Simulation summary

We ran r²SCAN+rVV10 on amorphous Ta75La25 oxide (remark: a learned potential made the glass) and found that its mean Born charge (La) is 4.47 e, its mean Born charge (O) is -2.49 e and its mean Born charge (Ta) is 5.97 e.